DFT results

Mg and Zr co-doped wurtzite Al0.75Sc0.25N (8.33% and 8.33% of cation sites, respectively), relaxed lattice parameters and positions (zero stress), one Al28Sc12Zr4Mg4N48 SQS, no configurational averaging
functional: GGA-PBEsol
longitudinal sound speed along c at open circuit: 7.99 km/s

Mg and Si co-doped wurtzite AlN (16.7% and 16.7% of cation sites, respectively), (0001) growth plane, +1% biaxial strain, disorder represented by a single quasi-random Al32Mg8Si8N48 supercell
functional: r²SCAN+rVV10
remark: not checked against measurements
longitudinal sound speed along c at open circuit: 10.52 km/s

wurtzite AlN with In on 12.5% of the cation sites and Gd on 12.5% of the cation sites, stress-free, one quasi-random Al36In6Gd6N48 cell
functional: LDA
longitudinal sound speed along c at open circuit: 8.04 km/s

Ca and Ge co-doped wurtzite GaN (25% and 25% of cation sites, respectively), relaxed lattice parameters and positions (zero stress), one Ga24Ca12Ge12N48 SQS, no configurational averaging
functional: HSE
remark: not checked against measurements
longitudinal sound speed along c at open circuit: 7.13 km/s

wurtzite Al0.67Sc0.33N with Y on 16.7% of the cation sites, (0001) film at -1% biaxial strain, one quasi-random Al24Sc16Y8N48 cell
functional: r²SCAN+rVV10
remark: not checked against measurements
longitudinal sound speed along c at open circuit: 7.86 km/s

wurtzite AlN with Y on 16.7% of the cation sites, (0001) film at 0% biaxial strain, one quasi-random Al40Y8N48 cell
functional: r²SCAN+rVV10
remark: not checked against measurements
longitudinal sound speed along c at open circuit: 9.30 km/s

wurtzite AlN with Y on 8.33% of the cation sites, (0001) film at +2% biaxial strain, one quasi-random Al44Y4N48 cell
functional: r²SCAN+rVV10
remark: not checked against measurements
longitudinal sound speed along c at open circuit: 9.80 km/s

wurtzite AlN with Mg on 4.17% of the cation sites and Zr on 4.17% of the cation sites, stress-free, one quasi-random Al44Mg2Zr2N48 cell
functional: r²SCAN
longitudinal sound speed along c at open circuit: 10.48 km/s

wurtzite ZnO alloyed with Cd at 25% of the cation sites, (0001) growth plane, +3% biaxial strain, disorder represented by a single quasi-random Zn36Cd12O48 supercell
functional: r²SCAN
remark: not checked against measurements
longitudinal sound speed along c at open circuit: 5.28 km/s

wurtzite Zn0.67Mg0.33O with Ce on 4.17% of the cation sites and compensating vacancies on 4.17% of the cation sites, stress-free, one quasi-random Zn28Mg16Ce2O48 cell
functional: GGA-PBEsol
remark: not checked against measurements
longitudinal sound speed along c at open circuit: 5.57 km/s

wurtzite AlN with La on 16.7% of the cation sites, (0001) film at -1% biaxial strain, one quasi-random Al40La8N48 cell
functional: r²SCAN
remark: not checked against measurements
longitudinal sound speed along c at open circuit: 8.84 km/s

wurtzite Al0.83Sc0.17N alloyed with In at 16.7% of the cation sites, relaxed lattice parameters and positions (zero stress), one Al32Sc8In8N48 SQS, no configurational averaging
functional: LDA
longitudinal sound speed along c at open circuit: 8.49 km/s